{"compound": "rhombohedral Ti6MnGe", "space_group": "R-3m", "method": "r2SCAN", "formation energy [eV/atom]": -0.17}
{"compound": "tetragonal Cu3ZnO4", "space_group": "P42/mmc", "method": "r2SCAN", "formation energy [eV/atom]": -0.95}
{"compound": "tetragonal Ti2Po", "space_group": "P4/nmm", "method": "r2SCAN", "formation energy [eV/atom]": -0.20}
{"compound": "monoclinic ZnScO", "space_group": "P21/c", "method": "r2SCAN", "formation energy [eV/atom]": -2.23}
{"compound": "Ni9Te2S4", "space_group": "P321", "method": "r2SCAN", "formation energy [eV/atom]": -0.31}
{"compound": "rhombohedral ZnTaN2", "space_group": "R-3m", "method": "r2SCAN", "formation energy [eV/atom]": -0.65}
{"compound": "monoclinic NaAg5In2Ge2O10", "space_group": "C2/m", "method": "r2SCAN", "formation energy [eV/atom]": -1.23}
{"compound": "monoclinic Na3Cu3O4", "space_group": "C2/m", "method": "r2SCAN+U", "formation energy [eV/atom]": -1.13}